DFT results

* amorphous Ga-Zn-O with Ga:Zn = 1:2, Zn atom (bonded to 4 O; to 5 O without the defect; 3.70 Å from the defect) at an O vacancy (charge 0; the missing O was bonded to 1 Ga and 3 Zn; nearest metals Zn at 1.4 Å, Zn at 1.8 Å, Zn at 1.8 Å, Ga at 3.2 Å and Zn at 3.2 Å): HSE06 on r2SCAN geometries (remark: such values missed their lab check; a learned potential made the glass; includes a lasting rearrangement of the glass; the sign means little, as η is near 1) ⁶⁷Zn quadrupolar coupling constant C_Q -28.0 MHz
* Ga–As bond cleavage in Ga(OH)₂(H₂O)-AsH₂ (a cluster model of GaAs) by HF in aqueous solution, 1 further explicit water, etchant at 1 mol/L, a path on which the metal first binds the new group: PBE0-D3(BJ)/SMD//B3LYP-D4 (remark: this method missed its lab check; includes the metal's uptake of water; the metal may hold too few waters) ΔG(separated reactants → reactant complex) at 25 °C -9.5 kJ mol⁻¹, Gibbs activation energy ΔG‡ of TS1 measured from the separate reactants (2 H transfers with formation of the Ga-F bond, 25 °C) 27.7 kJ mol⁻¹, Gibbs free energy at 25 °C of intermediate Int1 (after the metal binds a new ligand other than water, before bond cleavage) referenced to the infinitely separated reactants -27.2 kJ mol⁻¹, Gibbs free energy of TS2 (3 H transfers) relative to the separated reactants at 25 °C 38.0 kJ mol⁻¹, G_rel of intermediate 2 after coordination of a new non-water ligand to the metal and before bond cleavage (25 °C, reference: separated reactants) 6.7 kJ mol⁻¹, relative Gibbs energy of the post-reaction complex (25 °C, separated reactants as zero) 0.4 kJ mol⁻¹
* wurtzite GaN (No. 186), Al substituting for Ga next to a N interstitial, charge 0, C1 symmetry, local vibrational mode: the 6th highest of 6, in a phonon gap: r2SCAN meta-GGA inclination to the c axis of the motion of the aluminum atom in the defect 74 degrees
* clean NiSi(010) surface (indexed in Pnma with b as the shortest axis), N atom (bonded to 3 C, and to Si of the surface) of intact adsorbed NMe3, coverage 0.89 per nm²: RPBE ΔSCF on r2SCAN+rVV10 geometries (remark: not checked against measurements; the thin slab distorts; the surface is metastable, as it has a lower form) core-level N 1s binding-energy shift (relative to N bonded to 3 C in gaseous NMe3, after adding the adsorbate-free surface's work function) 0.91 eV
* Ge (No. 227), Fe replacing Ge at a full screw dislocation, Burgers vector 1/2⟨110⟩, line along ⟨110⟩, core structure: glide set, reconstructed with a double period, one defect per 16.1 Å of line: r2SCAN meta-GGA (remark: this method missed its lab check in Si) E_b to the dislocation (q = 0, E_b > 0 attractive) 0.87 eV
* AlN (No. 186), N-site As at a c-type TSD, Burgers vector [0001], line along [0001], lowest core structure found, one defect per 10.0 Å of line: dielectric-dependent r2SCAN hybrid on r2SCAN geometries (remark: the same calculation in r2SCAN missed its lab check in Si; the core shifts or is rebuilt, so it depends on the defects' spacing) E_b to the dislocation (q = 0, E_b > 0 attractive) 5.34 eV
* bare alpha-quartz SiO₂ (0001) with bridging-oxygen (siloxane) termination, reaction NH3 → NH2* + H* (dissociative adsorption), 1.44 nm² cell: transition-state theory on RPBE//r2SCAN+rVV10 (remark: r2SCAN+rVV10 missed its lab check on barriers; another bond may react more easily; may be largely strain; the saddle may be that of another motion; this method's largest rise lies between other states) log10 of the barrier-crossing rate in s⁻¹ per vacant site from the gas phase at 100 °C and 1 Torr -33.7, log10 of the barrier-crossing rate in s⁻¹ per vacant site from the gas phase at 200 °C and 1 Torr -26.2, log10 of the barrier-crossing rate in s⁻¹ per vacant site from the gas phase at 300 °C and 1 Torr -21.2, log10 of the barrier-crossing rate in s⁻¹ per vacant site from the gas phase at 400 °C and 1 Torr -17.7
* (001) facet of monoclinic-phase HfO₂, fluorinated to 7.6 bridging F per nm², O atom (bonded to C) of intact adsorbed CO2, coverage 0.95 per nm²: HSE06 ΔSCF on r2SCAN+rVV10 geometries (remark: not checked against measurements; one of several forms of this termination; the surface is metastable, as it has a lower form; less sure, as electrons probably drifted into a level that the hole pulls down) O 1s binding energy shift relative to O bonded to C in gas-phase CO₂ -0.32 eV
* (0001) face of beta-Si₃N₄ carrying 6.0 NH₂ sites and 6.0 NH sites per nm², band of the N-H stretch of weakly hydrogen-bonded NH bonded to two Si (one mode per cell) at the reacting site after the step N-H* + SiCl4 → N-SiCl3* + HCl, 1.5 nm² cell: r2SCAN+rVV10 (remark: the product may have lower forms) mean bond distance of the stretching bonds 1.016 Å, axial component of the bond's Cartesian interatomic force constant 40.0 eV/Å², H···N H-bond distance 2.46 Å
* TiSi (No. 62), Hf diffusion by exchange with a vacancy, on Ti's site, paired with a vacancy of Ti, axes b < c < a, rich limits set by the pure elements or spontaneous vacancies, ignoring other compounds: RPBE on r2SCAN geometries (remark: the same calculation in r2SCAN missed its lab check; diffusion in real samples may be far faster) activation energy of diffusion with equilibrium vacancies, Ti-rich 6.30 eV, activation energy of diffusion with equilibrium vacancies, Si-rich 4.83 eV
* monoclinic ZrO₂ (No. 14), La substituting for Zr next to the O vacancy, charge 0, spin 1/2, on the O site with 3 Zr at a mean 2.09 Å, about C1 symmetry, nucleus: Zr with 6 O at 2.03 to 2.28 Å, with the most spin: r2SCAN on HSE06 geometries (remark: hardly checked against measurements for such a metal; the orbital term is left out, and may be large; the isotropic part lacks core polarization; in a test radical the isotropic part was over 25% off the all-electron value) axial hyperfine parameter b of ⁹¹Zr (defined by A∥ = a + 2b) -14.1 MHz
* amorphous indium gallium zinc oxide with an atomic ratio of In:Ga:Zn = 3:1:1, In atom (neighbours O at 2.09, 2.10, 2.28 and 2.29 Å; H at 1.91 Å; nearest metal Ga at 3.19 Å; 1.91 Å from the defect) at an O vacancy holding one H (charge +1; as H on metal; the missing O was bonded to 4 In; nearest metals In at 2.1 Å, In at 2.2 Å, In at 2.6 Å, In at 2.6 Å and In at 3.7 Å): LAK ΔSCF on r2SCAN geometries (remark: not checked against measurements; a learned potential made the glass; without the cell's charged background, about 0.2 eV higher per unit of positive charge) ΔBE(In 3d) relative to the In mean in the defect-free film 0.54 eV
* RuTi (No. 221), cleavage fracture on (111) planes, cut between atomic planes 0.89 Å apart, with Ti outermost on one side and Ru on the other: RPBE on rescaled r2SCAN geometries (remark: not checked against measurements; may be of another magnetic state) work of cleavage into two relaxed (1×1) surfaces 5.28 J m⁻², unrelaxed work of separation (both surfaces combined) 5.67 J m⁻², critical stress σ_c for rigid cleavage, estimated at the r²SCAN peak-stress opening 33.3 GPa
* amorphous indium gallium zinc oxide with an atomic ratio of In:Ga:Zn = 2:3:1, Ga atom (bonded to 4 O at 1.84 to 1.90 Å) (the higher in coupling of 2 such), defect-free, quenched sample 6: r2SCAN with semicore states (remark: such values missed their lab check; a learned potential made the glass) ⁷¹Ga QCC (C_Q) 15.6 MHz
* Si(001)-(2×1):H, reaction GeH3SiH3(g) + H* → GeH3* + SiH4(g) (exchange with a surface group; the molecule's Ge atom gives one of its own H atoms to the leaving group, and takes the surface's) at a surface Ge atom next to Si, 2.36 nm² cell: r2SCAN+rVV10 (remark: not checked against measurements) E_act (adsorbed reactants → TS) 1.55 eV, transition-state energy relative to the separated reactants 1.20 eV, transition-state energy relative to the adsorbed products 1.82 eV, overall E_a (max. rise from any state to a later state, incl. desorption) 1.55 eV
* oxygen vacancy with incorporated nitrogen near the interface between amorphous Al₂O₃ and the amorphous InGa₃Zn₂O₈ beneath it, 0.3 Å into the amorphous InGa3Zn2O8 from interface 1: HISS (remark: one site in one model; shallow levels aren't counted; the passivant doesn't stay bonded at the defect; a nearby site is lower; a lower state of another sort isn't counted; includes a wider rearrangement of the stack; a more oxidized form may be more stable; its depth differs with its charge) stable charge state at the VBM of amorphous InGa₃Zn₂O₈ 5 e
* amorphous Si₂N₂O with one added Ge atom, charge 0, mean over cells: PBEsol on r2SCAN geometries (remark: not checked against measurements; a learned potential made the glass; a lower path may be missing; the guest binds to a flaw of the glass in some cells) barrier to diffuse 10 Å from its lowest-energy site 3.26 eV
* water-solvated [In(C₂H₄NO₂)₃] complex, distorted octahedral, singlet, ligand bound by 3 amine N and 3 carboxyl O; ligand, in any protonation state: glycinate: B3LYP-D4/C-PCM with no outer waters largest harmonic vibrational wave number ν̃ 3549 cm-1
* SiH₃N(CH₃)₂ on CH₂CHCH₂-covered, Si-terminated CoSi₂(111) (CH₂CHCH₂ coverage 6.3 nm⁻²), 1.12 nm² cell: r2SCAN+rVV10//rev-vdW-DF2 (remark: the same calculation in rev-vdW-DF2 missed its lab check on clean surfaces; the surface itself rearranges; the search may have missed a lower arrangement of the layer) energy of adsorption (negative = exothermic) -0.40 eV
* interstitial F in amorphous Ga-Zn oxide (Ga:Zn = 1:1), at a site where it rests at charge -1 as a fluoride ion, with F bonded to Zn at 2.07 Å, Zn at 2.11 Å, Zn at 2.27 Å, Fermi level at the conduction band minimum, against ½F2: HISS (remark: a learned potential made the glass; not checked against measurements; one site in one model) E_form, charge state -1 -4.12 eV
* amorphous Ga-Zn-O with Ga:Zn = 1:5, H atom (neighbours Ga at 1.67 Å (which has 3 O), Zn at 1.93 Å (3 O), Zn at 2.12 Å (3 O); nearest O at 2.81 and 2.82 Å) at an O vacancy holding one H (charge +1; as H on metal; the missing O was bonded to 1 Ga and 2 Zn; nearest metals Ga at 1.7 Å, Zn at 1.9 Å, Zn at 2.1 Å, Ga at 3.2 Å and Zn at 3.2 Å): LAK on r2SCAN geometries (remark: such values missed their lab check, which had only other elements; a learned potential made the glass) C_Q(²H) 0.062 MHz, EFG asymmetry parameter η 0.39
* amorphous In-Ga oxide (In:Ga = 1:1), O atom (bonded to 1 In and 2 Ga; 3.98 Å from the defect) at interstitial H (charge +1; as a hydroxyl; nearest metals In at 2.4 Å, Ga at 2.4 Å, Ga at 2.5 Å, In at 2.6 Å and In at 3.8 Å): r2SCAN meta-GGA (remark: such values missed their lab check; a learned potential made the glass) C_Q(¹⁷O) 5.20 MHz, EFG asymmetry parameter η 0.61
* the reaction HN(CH3)2* → N(CH3)2* + H* on Al-terminated D023-ZrAl3(110): harmonic transition-state theory on rev-vdW-DF2 (remark: this method missed its lab check on barriers) 200 °C forward rate constant, log10(k/s⁻¹) 4.8, 300 °C forward rate constant, log10(k/s⁻¹) 6.3, 400 °C forward rate constant, log10(k/s⁻¹) 7.4, lg(k_rev/s⁻¹) at 300 °C, site-normalised, unit coverages -0.2, log10 of the probability of reaction per surface impingement from the gas at 300 °C -0.4
* HfO₂ (polar orthorhombic, No. 29) doped with La and Nb on 6.25% and 6.25% of the cation sites respectively, clamped to the polar phase's (001) plane at +2% biaxial strain, in its own lowest orientation, one quasi-random Hf28La2Nb2O64 cell: HSE06 on r2SCAN+rVV10 geometries (remark: not checked against measurements) highest occupied level relative to that of the polar Pca2_1 film, aligned at the anions 0.01 eV, conduction band minimum relative to that of the polar Pca21 film (aligned at the anions) 0.00 eV